PET-OMat-S (machine-learned potential) run on C2 Cr3 N2 Ti1 (No. 12) finished: Hill shear modulus = 167.8 GPa, modulus of elasticity (Hill average) = 413.9 GPa, ν_VRH = 0.234, speed of sound (longitudinal, polycrystalline) = 8.938 km/s, polycrystalline transverse sound velocity = 5.269 km/s, Debye temperature from elastic wave velocities = 842.3 K
SevenNet-0 (machine-learned potential) run on Mg1 O16 P4 Zn1 Zr2 (No. 12) finished: Hill shear modulus = 41.65 GPa, modulus of elasticity (Hill average) = 100.7 GPa, ν_VRH = 0.209, speed of sound (longitudinal, polycrystalline) = 5.601 km/s, polycrystalline transverse sound velocity = 3.397 km/s, Debye temperature from elastic wave velocities = 481.6 K
MACE-MPA-0 (machine-learned potential) run on Cr2 Mn1 Se6 Si1 (No. 146) finished: Hill shear modulus = 34.02 GPa, modulus of elasticity (Hill average) = 86.61 GPa, elastic modulus C11 = 116.9 GPa, elastic modulus C12 = 44.73 GPa, elastic modulus C13 = 42.03 GPa, elastic modulus C33 = 86.85 GPa
PET-MAD-S 1.6 (machine-learned potential) run on Cs1 Hg1 Li1 Te2 (No. 119) finished: Hill shear modulus = 12.09 GPa, modulus of elasticity (Hill average) = 29.99 GPa, elastic modulus C11 = 45.04 GPa, elastic modulus C12 = 3.75 GPa, elastic modulus C13 = 11.20 GPa, elastic modulus C33 = 31.46 GPa